Calculated properties

With a mean-field microkinetic model on optB88-vdW//rev-vdW-DF2 (worse than guessing on published processes), we obtain for rhodium deposition on a Rh(111) substrate by thermal ALD with sequential Rh(CpEt)(CO)2 and (CH₃)₃CNH₂ exposures (doses: 10 Pa for 2 s then 100 Pa for 10 s, with 5 s purges) (remark: this model missed its lab check; the model has no sink for the precursor's carbon, so any that stays limits growth; self-limited growth, with solid C favoured; not yet steady) a net growth per cycle (GPC) of Rh at 300 °C of 0.19 atoms/nm².